Calculated properties

Ge4P3 (R-3m) / r2SCAN+rVV10 / ΔHf: 0.10 eV/atom
Ta0.75Nb0.25B2 (P6/mmm), random solid solution / r2SCAN meta-GGA / ΔHf: -0.70 eV/atom
Sc5Ge2.25Ga0.75 (P63/mcm), random solid solution / r2SCAN meta-GGA / ΔHf: -0.84 eV/atom
Ge0.762Sn0.238O2 (P42/mnm), random solid solution / r2SCAN meta-GGA / ΔHf: -1.79 eV/atom
Fe1.5Cr0.5B (I4/mcm), random solid solution / r2SCAN meta-GGA (remark: The cell didn't keep the structure that is given, since the atoms of one kind of site moved 0.09 Å together, so its values are those of a distorted form) / ΔHf: -0.19 eV/atom
Y0.875Lu0.125VO3 (Pnma), random solid solution / r2SCAN+U / ΔHf: -3.28 eV/atom
orthorhombic Sc2Mo3O12 (Pbcn) / r2SCAN meta-GGA / ΔHf: -2.67 eV/atom
orthorhombic Sc3Se (Cmcm) / r2SCAN meta-GGA / ΔHf: -0.89 eV/atom